1. Mo(CO)6 on the α-cristobalite SiO2(101) facet with 4.9 Si–CH3 moieties per nm², not dissociated, surface concentration 0.61E14 cm-2: RPBE-D3//r2SCAN+rVV10 (remark: not checked against measurements) adsorption energy (negative if bound) -0.40 eV